Compound; System; Functional; Remark; Binding energy offset of the hafnium 4f7/2 photoemission peak from the substrate's own peak [eV]
surface-fluorinated monoclinic HfO2(001) bearing 7.6 bridging fluorine atoms per square nanometer; "surface Hf atom (bonded to 4 O and 2 F, and to Cl of the adsorbate; 1.1 Å below the adsorbate-free surface's top heavy atom) beside intact adsorbed Cl2, coverage = 0.95/nm2"; PBEsol ΔSCF on r2SCAN+rVV10 geometries; "its lab check passed, but had no case like this; one of several forms of this termination; the surface is metastable, as it has a lower form; less sure for a transition metal in a compound"; 0.13